Calculated properties

Crystal	Space group	System	expt.	Method	Remark	Calculated band gap Eg [eV]
SnFeMn	Pnma	-	-	BEEF-vdW	-	0.0
CdSc2SiO6	R3	on the lattice of CdIn2SiO6	-	HSE	-	5.0
Lu3InC	Pm-3m	-	-	LAK	-	0.0
AgCoY2O6	R-3	-	-	r²SCAN	doubtful	0.2
MnNaAsO4	I-4	spins up-up-down	-	DD-RSH-CAM	-	6.1
rhombohedral Bi	R-3m	+1.5% uniaxial strain along [11-20]	unstrained Bi (R-3m): smallest direct gap 0.01 eV (semimetal, gap at L point, approximate)	WC	-	0.0
Ba3Sc2Bi4	C2/m	+1.5% biaxial strain in the (100) plane	-	HSE	-	0.8
C2Br3N	Cmc21	at 3 GPa	-	r2SCAN+D3(BJ)	-	2.5
Mn2TiSe6	P-3m1	-	-	mBEEF	-	0.0
C14H12N2O4	P-1	-	-	DD-RSH-CAM	-	5.8
CdZnMg2O4	P1	Cm order	-	GGA-PBEsol	-	1.5
Pb3P2Se6	P-3	-	-	r²SCAN	-	1.0